According to G0W0@r²SCAN (with r²SCAN's spin-orbit coupling added), orthorhombic AlBiO3 (P212121) has a calculated smallest direct gap from G0W0 with spin-orbit coupling of 5.09 eV and a calculated difference between the direct and fundamental band gaps (G0W0+SOC) of 0.17 eV.